DFT results

compound; symmetry; functional; volume [A^3/atom]
Y₂Pd₃AlGe₄; P-4m2; r2SCAN; 18.2
LaSn5; Immm; r2SCAN; 28.4
RbTlAg₂Cl₆; R3; r²SCAN+rVV10; 26.7
MnInF₄; P-1; r²SCAN+U; 12.7
ZrMoSi; I4/mmm; r2SCAN; 17.2
Ag₂Pb₂US₆; C2/m; r²SCAN+rVV10; 25.1
HoOF; R-3m; r2SCAN; 12.8
RbBeInI₄; P2₁/m; r²SCAN+rVV10; 37.8
C16H9ClF3N3O2; Pc; r²SCAN+rVV10; 10.7
CuMn(PO₄)₂; P1; r²SCAN+U; 11.6
Sc2CoGa; P4/mmm; r2SCAN; 17.3
Ba6AsP2S; P21/c; r²SCAN+rVV10; 38.3
C₃H₁₂Li₂N₆O₇S; C2/c; r²SCAN+rVV10; 8.9
C₂₀H₃₀N₈O₈; P-1; r²SCAN+rVV10; 8.9
Ca3BiP; P4/mbm; r²SCAN+rVV10; 30.9
Cs₂Pd₂RhS₄; Fmmm; r²SCAN+rVV10; 25.8
PdPt₁₂Sn₃; P4/mmm; r2SCAN; 16.0
ScFe22B6; Fm-3m; r2SCAN; 10.6
Rb₇BiO₂; Cmmm; r²SCAN+rVV10; 35.7
MnIrSi; Pnma; r2SCAN; 14.2
AgCu₃Co₄O₁₂; Im-3; r²SCAN+U; 8.9
Ba₂Ca₆Rh; Fm-3m; r2SCAN; 43.1
Y₃RuAg₂; P4/mmm; r2SCAN; 22.3
Ho₂Co₁₂P₇; P-6; r2SCAN; 11.7